DFT results

Compound	Symmetry	System	Theory	Remark	Result
CaAuInGa	C2/m	(100) surface, 5.2 Å film	PET-OMat-S (machine-learned potential)	-	E_surf 0.64 J/m²
SrNiAl2	Cmcm	Si substituting for Al, 1 out of 16	r2SCAN	-	substitutional energy -0.30 eV
ScAlO3	P21/m	-	PBEsol	doubtful	directional harmonic mean hole mass ⟨1/m_h*⟩⁻¹ 2.296 m_0
Mg4La2IrRh(010) slab	Amm2	10.4 Å thick	HSE06	-	N(E) within ~0.2 eV of E_F 0.487 states/eV per atom
orthorhombic MgGeN2	Pna21	Co substituting for Ge, 12.5% Co	HSE06	-	unit-cell edge length a 5.508 Å; length of lattice vector b 6.592 Å; unit-cell edge length c 5.166 Å; avg. dopant–NN distance (4 neighbors) 1.880 Å; relative change in volume per atom 0.217 %
ScFe3	R-3m	Al substituting for Fe (site 2 of 3), x_Al = 11.1%	PBEsol+SOC	-	N(E) within ~0.4 eV of E_F 0.989 states/eV per atom; total spin magnetic moment of the cell 13.55 μB; largest local magnetic moment (spin contribution) 2.126 μB; magnitude of the largest atomic orbital magnetic moment 0.048 μB
Pt2Ag3	P42/m	(110) surface, 8.9 Å film	HSE06	doubtful: it includes the strain energy of another functional's geometry	E_surf 1.49 J/m²
Hf3Zr3GaBi2(10-10) slab	P-62m	19.7 Å thick	r2SCAN	-	E_surf 1.49 J/m²
Cs2Sb	Pnma	-	N12	doubtful: it includes the strain energy of another functional's geometry	E_form -0.27 eV per atom
Zr4NbN4	I4/m	-	r2SCAN	-	unit-cell edge length a 7.113 Å; unit-cell edge length c 4.628 Å
InSb2S4F	-	Ge substituting for Sb (5-fold site) in a sheet, 1 out of 8	HISS	doubtful	electron affinity (EA) 4.63 eV
InAl3N2As2	P3m1	-	PBEsol	-	lowest zone-centre optic mode frequency (negative when imaginary) 50.41 cm⁻¹
InGa3	I4/mmm	-	PBEsol	without LO-TO splitting	maximum zone-center phonon frequency (no LO-TO splitting) 151 cm⁻¹
Ta2Mn	I4/mmm	(001) surface, 14.5 Å film	r2SCAN	-	N(E) within ~0.2 eV of E_F 0.665 states/eV per atom
TiTa2W2Mo4	C2/m	-	r2SCAN	-	N(E) within ~0.2 eV of E_F 0.541 states/eV per atom
Co2Ni2PdSi10	Imm2	-	PBEsol	-	E_form -0.49 eV per atom